Simulation summary

Compound	Method	Remark	Result
Si (111) with a TiSi overlayer, with Ge segregated at the interface	r2SCAN meta-GGA	-	specific interface energy γi 1.29 J/m²
hexagonal GdInO3 (10-10)/cubic GaN (100) heterojunction	r²SCAN+rVV10 with HSE06 band edges	4f levels left out	valence band offset of the film with respect to the substrate -1.18 eV; conduction band offset of the film with respect to the substrate -0.64 eV
Pm-3m PbTiO3(110) on Cmce P(010)	r²SCAN+rVV10	-	W_sep 0.35 J/m²; minimum distance across the interface d_min 1.67 Å; interface dipole potential step ΔV -1.22 eV
orthorhombic Cu3Sn (100)/hexagonal TaSi2 (0001)	r²SCAN+rVV10	-	W_sep 3.05 J/m²; minimum distance across the interface d_min 2.41 Å; interfacial contact potential 0.47 eV
Pm-3m RbHgF3(110) on F-43m AlAs(110)	r²SCAN+rVV10 with HSE06 band edges	-	valence band offset of the film with respect to the substrate -1.17 eV; conduction band offset of the film with respect to the substrate -0.92 eV
P63/mcm Zr5Ge3(10-10) on Fd-3m MgAl2O4(110)	r²SCAN+rVV10	-	minimum distance across the interface d_min 2.17 Å; interface dipole potential step ΔV -0.08 eV
orthorhombic Ca2SiO4 (010)/rhombohedral MnTiO3 (01-12)	r²SCAN+rVV10	-	W_sep 1.54 J/m²; minimum distance across the interface d_min 1.90 Å; interface dipole potential step ΔV -1.17 eV
R-3m Ba3Nb2O8(01-12) on Fm-3m Ba2MgWO6(110)	r²SCAN+rVV10	-	W_sep 1.12 J/m²; minimum distance across the interface d_min 2.12 Å; interface dipole potential step ΔV -0.86 eV